Computed values

formula, space group, theory, result
Ba3O4, P63mc, r2SCAN, volume 24 Å³ per atom
RhAcSi3, C2/m, r2SCAN, shear modulus 58 GPa; Young's modulus 148 GPa
W5TaSi2, Pmma, r2SCAN, magnetic moment 0.0 μB per atom
PtMgSi, Pnma, r2SCAN, volume 16 Å³ per atom